Simulation summary

Task: estimate the HSE06 on r2SCAN geometries result for cubic LiF (Fm3̄m) (in tension along [111], other stresses relaxed) (remark: the same calculation in r2SCAN missed its lab check; in r2SCAN an instability sets in before the peak).
Answer: tensile σ_ideal (estimated at r2SCAN ε_peak) 37.5 GPa

Q: What does RPBE give for the (112̄1)[11̄00] symmetric tilt boundary in hexagonal close-packed Ti (pulled along its normal at 0 K with the lateral lattice held, 36-site bicrystal 5.1 Å across at its narrowest with boundaries 13 Å apart, 520 eV cutoff) (remark: not checked against measurements; a lower structure of the boundary may exist; the cell's two boundaries interact; usually a few % past an instability)?
A: The ideal tensile strength σ_max (peak normal stress) is 16.2 GPa.